DFT results

Q: What does r2SCANh give for orthorhombic KCO2H (space group Cmcm, no. 63) (ε_biax = +2% in the (100) plane, all other strains zero)?
A: The reflectance at 589 nm is 4.035 %, the refractive index at 589 nm is 1.503, the extinction coefficient at 589 nm is 0.000, the refractive index at 193 nm is 1.745 and the extinction coefficient at 193 nm is 0.007.

Task: estimate the r²SCAN result for orthorhombic Co5AgAl6 (space group Cmmm, no. 65).
Answer: reflectance at 589 nm 41.98 %, refractive index at 589 nm 2.600, extinction coefficient at 589 nm 2.228, refractive index at 193 nm 2.049 and extinction coefficient at 193 nm 2.508

Q: What does r²SCAN give for VNiGe (space group P-6m2) (+1.5% shear strain between [0001] and [1-100])?
A: The reflectance at 589 nm is 47.43 %, the refractive index at 589 nm is 3.554, the extinction coefficient at 589 nm is 2.511, the refractive index at 193 nm is 1.873 and the extinction coefficient at 193 nm is 2.150.

Task: estimate the r²SCAN result for tetragonal La2CoNiCu2Si4 (space group P4mm, no. 99) ((110) biaxial strain, ε = -1.5%).
Answer: reflectance at 589 nm 47.39 %, refractive index at 589 nm 2.488, extinction coefficient at 589 nm 2.598, refractive index at 193 nm 1.775 and extinction coefficient at 193 nm 2.111

Q: What does r²SCAN give for rhombohedral PdZrF6 (space group R-3, no. 148) (pressurized to 3 GPa)?
A: The reflectance at 589 nm is 3.847 %, the refractive index at 589 nm is 1.488, the extinction coefficient at 589 nm is 0.009, the refractive index at 193 nm is 1.368 and the extinction coefficient at 193 nm is 0.196.

Q: What does PBEsol give for L12 TiPt3 (space group Pm-3m, no. 221) (uniaxial strain ∥ [110]: -3%, transverse dimensions constant)?
A: The reflectance at 589 nm is 59.00 %, the refractive index at 589 nm is 5.030, the extinction coefficient at 589 nm is 3.565, the refractive index at 193 nm is 1.204 and the extinction coefficient at 193 nm is 1.856.

Task: estimate the PBEsol result for orthorhombic Fe5Al3 (space group Cmmm, no. 65).
Answer: reflectance at 589 nm 57.78 %, refractive index at 589 nm 3.260 and refractive index at 193 nm 1.839

Task: estimate the SCAN result for HI (space group Fm-3m) (at 1.5 GPa).
Answer: reflectance at 589 nm 67.68 %, refractive index at 589 nm 4.440, extinction coefficient at 589 nm 5.035, refractive index at 193 nm 2.076 and extinction coefficient at 193 nm 0.072